At the HSE06@PBE level, Bi4NO4Br (C2/m) shows a theoretical bandgap of 1.25 eV.
According to HSE, TiW3O8 (P2/m, No. 10) has a theoretical bandgap of 0.00 eV.
At the PBE+D3 level, Cd2ZnTe3 (Cm) (Cm order) shows a theoretical bandgap of 0.91 eV.
At the GGA-PBEsol level, PdAuBi8 (C222, No. 21) (-2% biaxial strain in the (100) plane) shows a theoretical bandgap of 0.00 eV.
At the rev-vdW-DF2 level, WTiP2Cl2 (P-6m2) shows a theoretical bandgap of 0.00 eV.
According to HSE06@PBE, Na2MgSiO4 (C2221) (on the lattice of Na2CdSiO4) has a theoretical bandgap of 4.90 eV.
At the WC level, In3Ga2AlSb6 (Cm, No. 8) shows a theoretical bandgap of 0.00 eV.
At the GGA-PBEsol level, Ni3In2 (R-3m, No. 166) (+3.6% shear strain between [11-20] and [1-100]) shows a theoretical bandgap of 0.00 eV.
As measured, Ga0.6Al0.4Sb (alloy, F-43m) has a band gap of 1.16 eV (300 K, cast ingot, p-type 8.6e17 to 2.8e18 cm-3, optical). According to GGA-PBE, ordered Ga0.6Al0.4Sb (R3m, No. 160) (+1.5% biaxial strain in the (0001) plane) has a theoretical bandgap of 0.00 eV.
At the GW (G₀W₀@PBE) level, ordered Ga0.5Sc0.5N (P3m1, No. 156) shows a theoretical bandgap of 3.10 eV.
According to PBEsol+U, HfSn3O8 (C222, No. 21) has a theoretical bandgap of 2.47 eV.
According to PBE0@PBE, Mg2InGaAl2O8 (Pm, No. 6) has a theoretical bandgap of 4.94 eV.
According to HSE06@PBE, ordered Ge0.125Si0.875 (P-43m, No. 215) has a theoretical bandgap of 0.97 eV.
At the PBE0 level, Cu2HgSiSe4 (I-4) (at 4 GPa) shows a theoretical bandgap of 2.07 eV.
At the LDA level, Ca3ZnS4 (Pm-3m) shows a theoretical bandgap of 0.00 eV.
At the LAK level, Nb6WC2N5 (P3m1, No. 156) (+1.5% biaxial strain in the (0001) plane, other dimensions held) shows a theoretical bandgap of 0.00 eV.
According to LDA, Mo4O5 (I4/m, No. 87) (on the lattice of Ti4O5) has a theoretical bandgap of 0.00 eV.
According to revTPSS, KLaZr2O6 (I-42m, No. 121) (+1.6% biaxial strain in the (001) plane, other dimensions held) has a theoretical bandgap of 3.58 eV.
At the HSEsol level, Cd3BN3 (P4/mmm, No. 123) shows a theoretical bandgap of 0.00 eV.
At the LDA level, HgCd5Te6 (Cm, No. 8) shows a theoretical bandgap of 0.42 eV.
In the lab, unstrained SrTiO3 (perovskite, Pm-3m) shows a band gap of 3.1 eV (indirect). At the PBE0 level, SrTiO3 (P6_3/mmc, No. 194) (+3.6% biaxial strain in the (0001) plane) shows a theoretical bandgap of 3.87 eV.
According to GGA-PBE, HfWTi2Si4 (Pm, No. 6) (+1.6% uniaxial strain along [100], other dimensions held) has a theoretical bandgap of 0.00 eV.
In experiments on Bi (phase not stated), the band gap is 0.8 eV (monolayer, planar honeycomb bonded to SiC(0001), topologically nontrivial gap). According to GGA-PBE, bcc Bi (at 0.5 GPa) has a theoretical bandgap of 0.00 eV.
According to HSE, BaSr2Ti3O9 (P-3m1, No. 164) (+1% biaxial strain in the (11-20) plane) has a theoretical bandgap of 3.24 eV.
According to revTPSS, GaAlN2 (P3m1) (+1% biaxial strain in the (0001) plane) has a theoretical bandgap of 2.60 eV.
At the WC level, W4TiCN4 (P3m1, No. 156) shows a theoretical bandgap of 0.00 eV.
According to LDA, Y6ScInN8 (C2/m, No. 12) has a theoretical bandgap of 0.40 eV.
At the rev-vdW-DF2 level, NbOCl3 (P42/mnm) (-1.2% biaxial strain in the (001) plane) shows a theoretical bandgap of 2.36 eV.
According to rev-vdW-DF2, BaSnCO (P3m1, No. 156) (on the lattice of PbSnCO) has a theoretical bandgap of 0.53 eV.
According to LDA+U, CaSnTi2O6 (P4mm, No. 99) has a theoretical bandgap of 1.63 eV.
As measured, BaTiO3 (tetragonal, P4mm) has a band gap of 3.2 eV (approximate). According to GW (G₀W₀@PBEsol), BaTiO3 (Amm2, No. 38) has a theoretical bandgap of 4.10 eV.
According to GW (G₀W₀@PBE), Ga4TeSeS2 (P3m1, No. 156) has a theoretical bandgap of 1.25 eV.